Calculated properties

With WC, we obtain for tetragonal Ba2CuAgN in P4/mmm a ΔHf of -0.38 eV per atom.
With HSE06, we obtain for CaAlGaTe4 in Ama2 (remark: doubtful: it includes the strain energy of another functional's geometry) an enthalpy of mixing ΔH_mix from the Cccm end members CaAl2Te4 and CaGa2Te4 of 1.016 meV per atom.
With PET-OMat-S (machine-learned potential), we obtain for Mo3AsP2 in P-6m2 a lowest Γ-point phonon frequency excluding acoustic modes (imaginary reported as negative) of 144.7 cm-1.
With PET-OMat-S+D3(BJ) (machine-learned potential), we obtain for rhombohedral In2Sb2S3Se3 in R3m (+2% equibiaxial strain in (0001)) a lowest Γ-point phonon frequency excluding acoustic modes (imaginary reported as negative) of 24.04 cm-1.
Calculations on ZnCd2HgS4 in P-42m with rev-vdW-DF2 yield an electron effective mass of 0.08 m0.
With PET-MAD-S 1.6 (machine-learned potential), we obtain for tetragonal KTaN2 in I-42d a C44 of 17.56 GPa, an isotropic Poisson ratio (VRH) of 0.320, a polycrystalline P-wave velocity of 3.841 km/s, a transverse wave speed cT in a polycrystalline solid of 1.975 km/s and an elastic Debye temperature θD of 249.1 K.
With LDA, we obtain for tetragonal La3SnC in I4mm a N(E) within ~0.2 eV of EF of 0.722 states/eV per atom.
Calculations on cubic BaFeO3 in Pm-3m (at 6 GPa) with rSCAN yield a N(E) within ~0.2 eV of EF of 0.152 states/eV per atom, a degree of spin polarisation around EF of 37.41 % and a largest on-site spin moment of 3.389 μ_B.
Calculations on rhombohedral InRhF6 in R-3 with r2SCAN yield a ΔHf of -2.29 eV per atom.
Calculations on Zr2N2S in P-3m1 with HSE06 yield a computed smallest direct gap of 2.642 eV.
Calculations on Zn5S3Se2 in R3m with HSE06 yield a computed bandgap of 2.62 eV.
Calculations on orthorhombic YScB4 in Pmmm (superlattice period 1 + 1) with PBEsol yield a N(E) within ~0.4 eV of EF of 0.327 states/eV per atom, a GH of 173.1 GPa, a Hill Young's modulus EH of 395.4 GPa, a free-carrier plasma energy averaged over all directions of 5.024 eV, an orientationally averaged ρλ figure of merit of 11.27 10⁻¹⁶ Ω m² and an isotropic Poisson ratio (VRH) of 0.142.
Calculations on HInSe2 in R3m with rSCAN (remark: doubtful: it includes the strain energy of another functional's geometry) yield a ΔHf of -0.38 eV per atom.
Calculations on monoclinic Rb3Tl2InO6 in C2/m with PBEsol yield a volume of 16.2 Å³ per atom.
With PBEsol, we obtain for orthorhombic ordered Mg0.4Zn0.6S in Imm2 a ΔHf of -1.06 eV per atom.
Calculations on trigonal Pt2CuB in P-3m1 with r2SCAN yield a N(E) within ~0.2 eV of EF of 0.197 states/eV per atom, an average Fermi velocity of 7.683 10⁵ m/s, a GH of 40.54 GPa, a Hill Young's modulus EH of 113.7 GPa, a C11 of 233.2 GPa and a C12 of 160.5 GPa.
With r2SCAN, we obtain for orthorhombic CaZn in Cmcm a volume of 26.1 Å³ per atom.
Calculations on hexagonal LiRu in P-6m2 with PBEsol yield an in-plane ρλ product of 3.612 10⁻¹⁶ Ω m² and a ρ × λ parallel to the c axis of 697.3 10⁻¹⁶ Ω m².
With PET-OMat-S (machine-learned potential), we obtain for Pb5C3Ge2 in I-4m2 (remark: without LO-TO splitting) a maximum zone-center phonon frequency (no LO-TO splitting) of 455 cm-1.
Calculations on CsCl-type titanium aluminide with LDA yield a N(E) within ~0.2 eV of EF of 1.223 states/eV per atom and an average Fermi velocity of 2.631 10⁵ m/s.
Calculations on hexagonal FrLaO2 in P63/mmc (in the unit cell of FrYO2) with SG4 yield a computed smallest direct gap of 2.682 eV.
Calculations on tetragonal Fr5CuO2Po in P4/mmm with N12-SX yield a computed bandgap of 1.34 eV.
Calculations on Sc2InTe2S2 in C2/m with HSE06 (remark: doubtful: it relaxed to a cell whose proportions differ from the given one's by over 8%) yield a ΔHf of -1.33 eV per atom.
With PBEsol, we obtain for trigonal Hf3NbBi2P2 in P3m1 (in the unit cell of Hf3ZrBi2P2) a N(E) within ~0.2 eV of EF of 0.353 states/eV per atom.